Calculated properties

Crystal; Symmetry; Method; Electron density-of-states effective mass [m_0]; Effective density of states at the conduction band edge at 300 K [cm⁻³]; m_h [m_0]; Hole density-of-states effective mass [m_0]; Effective density of states for holes at T = 300 K [cm⁻³]; VB1–VB2 splitting [eV]
rock-salt NaCl; Fm-3m; DFT (r2SCAN); 0.41; 6.5e+18; 3.1; 7.2; 4.8e+20; 0.00